Computed values

Calculations on polar orthorhombic (Pca21) ZrO2 ((101) film at 0% biaxial strain, single domain, axis 1 the long one and 3 along the polarization as counted from fluorite) with PBEsol (remark: not checked against measurements) yield a C11 of 368 GPa, a C22 of 376 GPa, a C33 of 364 GPa, a C23 of 126 GPa, a C13 of 113 GPa and a C12 of 147 GPa.
With LDA, we obtain for germanium-doped Hf₀.₅Zr₀.₅O₂ in the polar Pca2_1 phase, Ge on 6.25% of cation sites ((111) film, -1% biaxial strain, Hf₁₅Zr₁₅Ge₂O₆₄ SQS cell, single domain, axis 1 = long axis, axis 3 ∥ P (fluorite reference)) (remark: not checked against measurements) a C11 of 382 GPa, a C22 of 395 GPa, a C33 of 389 GPa, a C23 of 140 GPa, a C13 of 127 GPa and a C12 of 157 GPa.
Calculations on wurtzite GaN with Zn on 2.08% of the cation sites and O on 2.08% of the anion sites (stress-free, one quasi-random Ga47ZnN47O cell, single domain) with HSE06 (remark: not checked against measurements) yield a C11 of 362 GPa, a C12 of 133 GPa, a C13 of 97 GPa, a C33 of 396 GPa and a C44 of 98 GPa.
Calculations on Y-substituted wurtzite GaN (8.33% cation-site substitution) (single-domain (0001) epitaxial film, +2% biaxial strain, alloy modeled by one Ga₄₄Y₄N₄₈ SQS) with PBEsol (remark: not checked against measurements) yield a C11 of 278 GPa, a C12 of 104 GPa, a C13 of 94 GPa, a C33 of 284 GPa and a C44 of 86 GPa.